Formula, Space group, Case, Functional, Remark, Result
Bi2TeO6, Cmce, "(100) biaxial strain, ε = -3%", DFT (r2SCAN), doubtful, energy relative to the unstrained cell 19.84 meV/atom
ZrCu2Sn intermetallic, P6_3/mmc, "(0001) biaxial strain, ε = -1.2%", PET-OMat-S (machine-learned potential), -, "energy relative to the unstrained cell 3.589 meV/atom; mean in-plane stress, positive in tension -2.817 GPa"
selenious anhydride (SeO2), P2_12_12_1, "+3.6% shear, axes [100] and [001]", r2SCAN+D3(BJ), -, energy relative to the unstrained cell 1.020 meV/atom; shear stress 0.597 GPa
tantalum vanadium oxide (Ta2VO6), P4_2/mnm, "(001) biaxial strain, ε = +2%", MACE-MPA-0 (machine-learned potential), not the ground state, "energy relative to the unstrained cell 9.066 meV/atom; mean in-plane stress, positive in tension 5.927 GPa"